Computed values

r2SCAN predicts that Sr2BiV3O11 (strontium bismuth vanadium oxide) (P-1, No. 2) has an absolute Raman efficiency of the dominant line at wavenumbers greater than 50 cm⁻¹ of 144.1 10⁻⁹ per cm and steradian, a total Raman efficiency S_tot for shifts above 50 cm⁻¹ without LO lines of 1633.2 10⁻⁹ per cm and steradian, a fraction of the total integrated Raman intensity in the strongest peak of 9 % and a highest Γ-point phonon frequency without LO–TO splitting of 961 cm-1.